Simulation summary

Calculations on Ru3PtGeSi3 (P4mm) with PET-MAD-S 1.6 (machine-learned potential) yield an isotropic shear modulus μ (Hill approximation) of 73.46 GPa, a Young's modulus E in the Hill approximation of 196.5 GPa, a C11 of 327.4 GPa, a C12 of 150.6 GPa, a C13 of 137.5 GPa and a C33 of 310.4 GPa.
Calculations on monoclinic CdAg2GeSe2Te2 (C2) with PBEsol yield an isotropic shear modulus μ (Hill approximation) of 14.29 GPa, a Young's modulus E in the Hill approximation of 38.93 GPa, a Hill-averaged Poisson ratio of 0.362, a longitudinal acoustic velocity (polycrystalline average) of 3.327 km s⁻¹, a polycrystalline transverse sound velocity of 1.546 km s⁻¹ and an elastic-constant Debye temperature T_D of 170.2 K.
With MACE-MPA-0 (machine-learned potential), we obtain for tetragonal ordered Hf0.5Zr0.5VGe (I4mm) an isotropic shear modulus μ (Hill approximation) of 70.84 GPa, a Young's modulus E in the Hill approximation of 182.3 GPa, a C11 of 181.5 GPa, a C12 of 125.0 GPa, a C13 of 102.6 GPa and a C33 of 271.5 GPa.
Calculations on HfZr3Al4 (Cm) with PET-OMAD-S (machine-learned potential) yield an isotropic shear modulus μ (Hill approximation) of 62.42 GPa, a Young's modulus E in the Hill approximation of 155.9 GPa, a Hill-averaged Poisson ratio of 0.249, a longitudinal acoustic velocity (polycrystalline average) of 5.529 km s⁻¹, a polycrystalline transverse sound velocity of 3.196 km s⁻¹ and an elastic-constant Debye temperature T_D of 395.7 K.
Calculations on rhombohedral Zn3FeNb2 (R-3m) with MACE-MPA-0 (machine-learned potential) yield an isotropic shear modulus μ (Hill approximation) of 66.27 GPa, a Young's modulus E in the Hill approximation of 171.8 GPa, a C11 of 221.7 GPa, a C12 of 109.6 GPa, a C13 of 93.59 GPa and a C33 of 229.1 GPa.
Calculations on rhombohedral SnLa2BaO6 (R3) with MACE-MPA-0 (machine-learned potential) yield an isotropic shear modulus μ (Hill approximation) of 34.39 GPa, a Young's modulus E in the Hill approximation of 92.16 GPa, a C11 of 178.9 GPa, a C12 of 97.66 GPa, a C13 of 61.14 GPa and a C33 of 109.6 GPa.
Calculations on B6AsP3Sb2 (P1) with PET-OMat-S (machine-learned potential) yield an isotropic shear modulus μ (Hill approximation) of 110.8 GPa, a Young's modulus E in the Hill approximation of 257.8 GPa, a Γ-point frequency of the computational cell's topmost phonon branch of 764.1 cm⁻¹, a mixing enthalpy with respect to Imm2 B3As2Sb and Imm2 B3P2Sb of 3.846 meV per atom, a Hill-averaged Poisson ratio of 0.164 and a theoretical Vickers hardness (H_v, empirical model) of 16.73 GPa.
Calculations on tetragonal PbSr4S5 (I4/mmm) with PET-OMAD-S (machine-learned potential) yield an isotropic shear modulus μ (Hill approximation) of 30.49 GPa, a Young's modulus E in the Hill approximation of 76.52 GPa, a C11 of 91.08 GPa, a C12 of 46.43 GPa, a C13 of 18.14 GPa and a C33 of 120.5 GPa.
Calculations on rhombohedral ordered CdAl0.5In1.5O4 (R-3m) with PBEsol yield an isotropic shear modulus μ (Hill approximation) of 51.77 GPa, a Young's modulus E in the Hill approximation of 138.9 GPa, a Γ-point frequency of the computational cell's topmost phonon branch of 611.8 cm⁻¹, a mixing enthalpy with respect to Fd-3m CdAl2O4 and Fd-3m CdIn2O4 of 27.38 meV per atom, a Hill-averaged Poisson ratio of 0.342 and a longitudinal acoustic velocity (polycrystalline average) of 5.704 km s⁻¹.
Calculations on Ba3La4O9 (R-3) with MACE-MPA-0 (machine-learned potential) yield an isotropic shear modulus μ (Hill approximation) of 30.00 GPa, a Young's modulus E in the Hill approximation of 80.77 GPa, a C11 of 140.1 GPa, a C12 of 73.19 GPa, a C13 of 52.29 GPa and a C33 of 151.6 GPa.
With LDA, we obtain for tetragonal Ag2MgSiS4 (I-42m) an isotropic shear modulus μ (Hill approximation) of 18.88 GPa, a Young's modulus E in the Hill approximation of 52.26 GPa, a C11 of 92.16 GPa, a C12 of 68.32 GPa and a C13 of 66.34 GPa.
With PET-OMat-S (machine-learned potential), we obtain for tetragonal GaInMgTe4 (I-4) an isotropic shear modulus μ (Hill approximation) of 12.96 GPa, a Young's modulus E in the Hill approximation of 32.51 GPa, a C11 of 32.77 GPa, a C12 of 16.97 GPa, a C13 of 16.56 GPa and a C33 of 32.95 GPa.